Computed values

GaN (wurtzite), single-domain (0001) epitaxial film, +1% in-plane biaxial strain by DFT (LDA) (remark: not checked against measurements) → piezoelectric constant e33 0.92 C m⁻², piezoelectric constant e31 -0.37 C m⁻², piezoelectric constant e15 -0.27 C m⁻², effective e31 of a clamped film -0.59 C m⁻²
gaseous InMe(NCO), name: (isocyanato)(methyl)indium by binary-encounter-Bethe (BEB) theory on Hartree-Fock orbitals with an ωB97M-V threshold (remark: not checked against measurements) → total ionisation cross section σ_ion for 8 eV electrons 0.00268 Å², total ionisation cross section σ_ion for 10 eV electrons 0.268 Å², total ionisation cross section σ_ion for 12 eV electrons 0.662 Å², total ionisation cross section σ_ion for 15 eV electrons 1.65 Å², total ionisation cross section σ_ion for 20 eV electrons 3.72 Å², total ionisation cross section σ_ion for 30 eV electrons 6.94 Å²
InGaZnO₄ in a low-density amorphous state at 5.53 g/cm³, O atom (bonded to 2 In and 1 Zn; 3.06 Å from the defect) at an O vacancy (charge 0; the missing O was bonded to 3 In and 1 Zn; nearest metals In at 1.7 Å, Zn at 2.0 Å, In at 2.5 Å, In at 2.9 Å and In at 2.9 Å) by LAK on r2SCAN geometries (remark: such values missed their lab check; a learned potential made the glass) → ¹⁷O quadrupolar coupling constant C_Q 4.78 MHz
SiF₄ adsorbed on TiN(111) with a full monolayer of O at the next N lattice sites and 1/3 ML H bonded to the O, undissociated, 1.08 molecules/nm² by vdW-DF2 (remark: not checked against measurements; an idealized termination) → electronic adsorption energy ΔE_ads, exothermic negative -0.49 eV